DFT results

r²SCAN run on PdMgEr (P6̄2m) finished: energy of formation = -0.71 eV per atom